First-principles data

formula & system & method & result \\
\hline
w-Al$_{0.667}$Mg$_{0.167}$Zr$_{0.167}$N with a 180° domain wall on (10$\bar{1}$0) & the zigzag inversion boundary IDB*, one random arrangement of 216 sites & r2SCAN+rVV10 & mean bond length of Al (inside a domain) 1.909 Å; mean bond length of Mg (inside a domain) 2.066 Å; mean bond length of Zr (inside a domain) 2.080 Å; mean bond length of Al (at the wall) 1.905 Å; mean bond length of Mg (at the wall) 2.069 Å; mean bond length of Zr (at the wall) 2.078 Å \\
w-Al$_{0.750}$In$_{0.250}$N with a 180° domain wall on (11$\bar{2}$0) & the armchair inversion boundary, one random arrangement of 240 sites & r2SCAN+rVV10 & mean bond length of Al (inside a domain) 1.908 Å; mean bond length of In (inside a domain) 2.116 Å; mean bond length of Al (at the wall) 1.901 Å; mean bond length of In (at the wall) 2.112 Å \\